Ta2ZrN3 (space group P-6m2)
functional: PET-OMat-S (machine-learned potential)
remark: without LO-TO splitting
highest zone-center phonon frequency: 474 cm⁻¹

BaSrTi2O6 (space group Cm), uniaxial [100] strain of +0.5%
functional: rigid-ion Morse (force field)
remark: doubtful
energy relative to the unstrained cell: 0.245 meV/atom
uniaxial stress, positive in tension: 1.227 GPa

ZrN (space group I4/mmm), at 10 GPa
functional: r2SCAN meta-GGA
density of states within about 0.4 eV of the Fermi level: 0.293 states/eV per atom

LiYTe2 (space group R3m)
functional: HSE06 hybrid DFT
calculated smallest direct gap: 2.820 eV

TaNbMoSi6 (space group P2)
functional: DFT (PBEsol)
lattice constant a: 4.699 Å
lattice constant b: 6.533 Å
lattice constant c: 4.733 Å
density: 7.086 g/cm³
mean distance to the nearest neighbour: 2.550 Å
β of the conventional cell: 119.7 °

LiF, pressure: 10 GPa
functional: GLLB-SC
mean electron effective mass: 0.97 electron masses

MoReS4, 2D sheet
functional: DFT (PBEsol)
density of states within about 0.2 eV of the Fermi level: 0.504 states/eV per atom

TiTaCN (space group P4/mmm)
functional: PET-MAD-S 1.6 (machine-learned potential)
volume: 10.4 Å³ per atom

Ta2O5 (space group Pmm2), -1% isotropic strain within the (001) plane
functional: DFT (PBE)
longest distance from O to its first shell of neighbours: 2.177 Å
strain normal to the (001) plane: 0.671 %

Pt5InP (space group P4/mmm)
functional: DFT (PBE)
volume: 16.1 Å³ per atom

Sc2GeHfO6 (space group R-3), pressure: 3 GPa
functional: PBE0+D3(BJ)
calculated smallest direct gap: 4.745 eV

PbGeSSe (space group Pm)
functional: DFT-LDA
remark: doubtful: it includes the strain energy of another functional's geometry
formation energy: -0.37 eV per atom